Simulation summary

[LAK on r2SCAN geometries] InGaZnO4 (amorphous), O atom (bonded to 2 Ga and 1 Zn at 1.83 to 2.00 Å), defect-free, melt-quenched sample 3 (remark: such values missed their lab check; a learned potential made the glass): quadrupole coupling C_Q of ¹⁷O = 5.84 MHz